{"compound": "CsK2CdF5", "space_group": "Immm, no. 71", "system": "neutral missing fluorine atom (next to 1 Cd), 36-atom supercell, referenced to the pure elements", "method": "PBEsol", "formation energy [eV]": 5.19}
{"compound": "Co7Ge2Si2", "space_group": "P-6m2", "system": "neutral Co vacancy (next to 5 Co, 3 Ge and 3 Si), 33-atom cell, from the pure elements", "method": "PET-OMat-S (machine-learned potential)", "formation energy [eV]": 0.99}
{"compound": "Sr2MgPoO6", "space_group": "C2/m", "system": "neutral Po-on-Sr antisite, 30-atom cell, from the pure elements", "method": "PBEsol", "formation energy [eV]": 4.61}
{"compound": "Na4UO5", "space_group": "I4/m, no. 87", "system": "neutral sodium self-interstitial, 40-atom supercell, referenced to the pure elements", "method": "PBEsol", "formation energy [eV]": 0.91}